Calculations on an O atom (bonded to 1 In, 1 Ga and 2 Zn; to 1 Ga and 2 Zn without the defect; 2.92 Å from the defect) at an O vacancy (charge +2; the missing O was bonded to 1 Ga and 2 Zn; nearest metals Zn at 2.0 Å, Ga at 2.4 Å, Zn at 2.7 Å, Zn at 2.8 Å and Ga at 3.3 Å) in amorphous In-Ga-Zn oxide (In:Ga:Zn = 2:1:3) with r2SCAN (remark: such values missed their lab check; a learned potential made the glass; includes a lasting rearrangement of the glass) yield a quadrupole coupling C_Q of ¹⁷O of -2.19 MHz and a field-gradient asymmetry η of 0.51. With HSE06 on r²SCAN geometries, we obtain for an O atom (bonded to 1 Ga and 2 Zn; 3.10 Å from the defect) at an O vacancy holding two H (charge 0; as two H on metals; the missing O was bonded to 1 Ga and 3 Zn; nearest metals Ga at 1.7 Å, Zn at 2.2 Å, Zn at 2.4 Å, Zn at 2.5 Å and Zn at 3.3 Å) in amorphous oxide of Ga and Zn in the atomic ratio 1:2 (remark: such values missed their lab check; a learned potential made the glass; includes a lasting rearrangement of the glass) a quadrupole coupling C_Q of ¹⁷O of 4.62 MHz. With HSE06 on r²SCAN geometries, we obtain for an O atom (bonded to 4 In at 2.16 to 2.43 Å) in amorphous In-Zn oxide (In:Zn = 2:1) (defect-free, quenched sample 3) (remark: such values missed their lab check; a learned potential made the glass) a quadrupole coupling C_Q of ¹⁷O of 1.94 MHz. Calculations on an O atom (bonded to 3 Ga; 3.60 Å from the defect) at interstitial H (charge +1; as a hydroxyl; nearest metals Ga at 2.5 Å, Ga at 2.6 Å, Ga at 2.6 Å, Ga at 2.7 Å and Ga at 3.3 Å) in amorphous Ga-Zn oxide (Ga:Zn = 5:1) with HSE06 on r²SCAN geometries (remark: such values missed their lab check; a learned potential made the glass; includes a lasting rearrangement of the glass) yield a quadrupole coupling C_Q of ¹⁷O of -4.88 MHz. With LAK on r²SCAN geometries, we obtain for an O atom (bonded to 1 Ga and 3 Zn; to 1 Ga and 2 Zn without the defect; 3.97 Å from the defect) at interstitial H (charge +1; as a hydroxyl; nearest metals Ga at 2.3 Å, Ga at 2.6 Å, Ga at 2.7 Å, Ga at 3.1 Å and Ga at 3.3 Å) in amorphous oxide of Ga and Zn in the atomic ratio 2:1 (remark: such values missed their lab check; a learned potential made the glass; includes a lasting rearrangement of the glass; the sign means little, as η is near 1) a quadrupole coupling C_Q of ¹⁷O of -3.22 MHz. With r2SCAN, we obtain for an O atom (bonded to 2 In, 1 Ga and 1 Zn; 2.61 Å from the defect) at an O vacancy with one H 3.5 Å away (charge -1; as H on metal; the missing O was bonded to 3 In and 1 Ga; the metals nearest to the vacant site are In at 1.6 Å, In at 1.8 Å, In at 2.2 Å, Zn at 3.5 Å and Ga at 3.6 Å) in InGaZnO4 in the amorphous state (remark: such values missed their lab check; a learned potential made the glass; metals trap two of the electrons, and in HSE06 such forms are almost never as stable as charge +1) a quadrupole coupling C_Q of ¹⁷O of -0.99 MHz and a field-gradient asymmetry η of 0.67. With LAK on r²SCAN geometries, we obtain for an O atom (bonded to 2 In and 2 Ga; 2.99 Å from the defect) at an O vacancy holding two H (charge 0; as two H on metals; the missing O was bonded to 1 In, 1 Ga and 1 Zn; nearest metals Zn at 1.8 Å, Ga at 2.1 Å, In at 2.6 Å, Ga at 3.1 Å and Ga at 3.2 Å) in amorphous multicomponent oxide with In, Ga and Zn cations in a mole ratio of 1:2:1 (remark: such values missed their lab check; a learned potential made the glass) a quadrupole coupling C_Q of ¹⁷O of 2.48 MHz. Calculations on an O atom (bonded to 1 In and 3 Zn; to 1 In and 2 Zn without the defect; 2.96 Å from the defect) at an O vacancy holding one H (charge +1; as H on metal; the missing O was bonded to 4 Zn; nearest metals Zn at 1.9 Å, Zn at 2.0 Å, Zn at 2.0 Å, Zn at 3.0 Å and Zn at 3.5 Å) in amorphous oxide of In and Zn in the atomic ratio 1:3 with HSE06 on r²SCAN geometries (remark: such values missed their lab check; a learned potential made the glass) yield a quadrupole coupling C_Q of ¹⁷O of 4.84 MHz. Calculations on an O atom (bonded to 1 Ga and 2 Zn; 3.82 Å from the defect) at an O vacancy (charge +2; the missing O was bonded to 2 Ga and 1 Zn; nearest metals Ga at 2.0 Å, Ga at 2.1 Å, Zn at 2.5 Å, Ga at 3.3 Å and Ga at 3.4 Å) in amorphous Ga-Zn oxide (Ga:Zn = 1:1) with HSE06 on r²SCAN geometries (remark: such values missed their lab check; a learned potential made the glass) yield a quadrupole coupling C_Q of ¹⁷O of 5.00 MHz. With r2SCAN, we obtain for an O atom (bonded to 1 Ga and 3 Zn; to 1 Ga and 2 Zn without the defect; 3.87 Å from the defect) at an O vacancy holding one H (charge +1; as H on metal; the missing O was bonded to 1 Ga and 3 Zn; nearest metals Ga at 1.8 Å, Zn at 2.1 Å, Zn at 2.6 Å, Zn at 2.8 Å and Ga at 3.2 Å) in amorphous oxide of Ga and Zn in the atomic ratio 1:5 (remark: such values missed their lab check; a learned potential made the glass) a quadrupole coupling C_Q of ¹⁷O of 4.40 MHz and a field-gradient asymmetry η of 0.34. With HSE06 on r²SCAN geometries, we obtain for an O atom (bonded to 1 In and 3 Zn; 3.42 Å from the defect) at an O vacancy (charge 0; the missing O was bonded to 1 In and 2 Zn; nearest metals Zn at 1.7 Å, In at 1.8 Å, Zn at 2.3 Å, Zn at 3.4 Å and Zn at 3.5 Å) in amorphous oxide of In and Zn in the atomic ratio 1:1 (remark: such values missed their lab check; a learned potential made the glass; the structure isn't a minimum in HSE06) a quadrupole coupling C_Q of ¹⁷O of 2.24 MHz. Calculations on an O atom (bonded to 1 In and 2 Ga; 2.71 Å from the defect) at an O vacancy holding one H (charge +1; as H on metal; the missing O was bonded to 1 In and 2 Ga; nearest metals Ga at 2.1 Å, In at 2.5 Å, Ga at 2.6 Å, Ga at 3.2 Å and Ga at 3.4 Å) in amorphous In-Ga-Zn oxide (In:Ga:Zn = 1:4:1) with LAK on r²SCAN geometries (remark: such values missed their lab check; a learned potential made the glass) yield a quadrupole coupling C_Q of ¹⁷O of -4.35 MHz. Calculations on an O atom (bonded to 2 In and 1 Ga; 3.16 Å from the defect) at an O vacancy (charge +2; the missing O was bonded to 1 In and 2 Ga; nearest metals Ga at 2.6 Å, In at 2.7 Å, In at 2.9 Å, Ga at 2.9 Å and Ga at 3.5 Å) in amorphous oxide of In and Ga in the atomic ratio 2:1 with r2SCAN (remark: such values missed their lab check; a learned potential made the glass; includes a lasting rearrangement of the glass) yield a quadrupole coupling C_Q of ¹⁷O of 5.62 MHz and a field-gradient asymmetry η of 0.33. With LAK on r²SCAN geometries, we obtain for an O atom (bonded to 2 In, 1 Ga and 1 Zn; 3.13 Å from the defect) at an O vacancy (charge 0; the missing O was bonded to 3 In and 1 Ga; nearest metals In at 1.7 Å, In at 2.3 Å, Ga at 2.5 Å, Ga at 2.8 Å and In at 2.8 Å) in amorphous In-Ga-Zn oxide (In:Ga:Zn = 2:3:1) (remark: such values missed their lab check; a learned potential made the glass) a quadrupole coupling C_Q of ¹⁷O of -3.49 MHz. Calculations on an O atom (bonded to 1 In, 1 Ga and 1 Zn; 2.81 Å from the defect) at an O vacancy holding one H (charge +1; as H on metal; the missing O was bonded to 2 In and 2 Zn; nearest metals Zn at 1.9 Å, Zn at 2.0 Å, In at 2.2 Å, In at 2.4 Å and Ga at 3.3 Å) in amorphous multicomponent oxide with In, Ga and Zn cations in a mole ratio of 5:1:3 with r2SCAN (remark: such values missed their lab check; a learned potential made the glass) yield a quadrupole coupling C_Q of ¹⁷O of 4.54 MHz and a field-gradient asymmetry η of 0.62. With HSE06 on r²SCAN geometries, we obtain for an O atom (bonded to 3 Ga at 1.83 to 1.94 Å) in amorphous In-Ga oxide (In:Ga = 1:5) (defect-free, quenched sample 8) (remark: such values missed their lab check; a learned potential made the glass) a quadrupole coupling C_Q of ¹⁷O of 4.54 MHz.